Calculated properties

DFT (r2SCAN) run on ordered MgPd₂Sn₀.₅Si₀.₅ (R3̄m) finished: formation energy = -0.64 eV per atom
hybrid DFT (HSE06) run on YLi₂CsF₆ (Fm3̄m) finished: formation energy = -3.08 eV per atom
DFT (r2SCAN) run on ordered Sn₀.₅Si₀.₅O₂ (I4₁/a) finished: formation energy = -2.26 eV per atom
DFT (r2SCAN) run on K₃BC₂N₂ (Cm) finished: formation energy = -0.25 eV per atom
DFT (r2SCAN) run on half-Heusler AlLiSi finished: formation energy = -0.25 eV per atom
r²SCAN+rVV10 run on SrNF (C2/m) finished: formation energy = -2.44 eV per atom
DFT (r2SCAN) run on NiLiSb (P4̄3m) finished: formation energy = -0.41 eV per atom
DFT-PBE run on YLaTe (I4/mmm) finished: formation energy = -0.90 eV per atom
optB86b-vdW run on TaTe (P63/m) finished: formation energy = -0.06 eV per atom
DFT (r2SCAN) run on Mg₃Y₂P₄ (P6₃mc) finished: formation energy = -1.24 eV per atom
r²SCAN+rVV10 run on BaBi (Pm-3m) finished: formation energy = -0.95 eV per atom
r²SCAN+rVV10 run on NbKO₂F₂ (Cmc2₁) finished: formation energy = -3.09 eV per atom
DFT (r2SCAN) run on CaLa2S4 (I-42d) finished: formation energy = -2.49 eV per atom
r²SCAN+rVV10 run on Na2AlF5 (P4/mmm) finished: formation energy = -3.40 eV per atom
DFT (r2SCAN) run on GaLaGe₇ (Amm2) finished: formation energy = -0.17 eV per atom
rev-vdW-DF2 run on SnPbI₄ (P2₁/m) finished: formation energy = -0.54 eV per atom
r²SCAN+rVV10 run on Tl₂Te₂Br (Immm) finished: formation energy = -0.46 eV per atom
DFT (r2SCAN) run on TiAlO₃ (R32) finished: formation energy = -3.16 eV per atom
DFT (r2SCAN) run on K2In2SiS4 (P21) finished: formation energy = -0.95 eV per atom
DFT (r2SCAN) run on AuPdLu (I4mm) finished: formation energy = -0.90 eV per atom
DFT (r2SCAN) run on NaSbB₂O₆ (R3̄c) finished: formation energy = -2.20 eV per atom
DFT (r2SCAN) run on Pb4Al2O7 (P-3m1) finished: formation energy = -1.98 eV per atom
r²SCAN+rVV10 run on NiSeO₄ (Cmcm) finished: formation energy = -0.93 eV per atom
DFT (r2SCAN) run on GaTaF6 (Fm-3m) finished: formation energy = -3.04 eV per atom
r²SCAN+D4 run on ordered LiI₀.₅Br₀.₅ (P4/nmm) finished: formation energy = -1.54 eV per atom
r²SCAN+rVV10 run on Hg3As4O12 (P-31m) finished: formation energy = -1.15 eV per atom
DFT-PBE run on BeLiB₂N₃ (Cm) finished: formation energy = -1.07 eV per atom
DFT (r2SCAN) run on La4PdTl12 (Im-3m) finished: formation energy = -0.42 eV per atom
vdW-DF3-opt2 run on AlTe (P6₃/mmc) finished: formation energy = -0.37 eV per atom
DFT (r2SCAN) run on PtSr₂ (R3̄m) finished: formation energy = -0.67 eV per atom
DFT (r2SCAN) run on InMgLi (Pnma) finished: formation energy = -0.26 eV per atom
r²SCAN+rVV10 run on InBN (Pca2₁) finished: formation energy = -0.82 eV per atom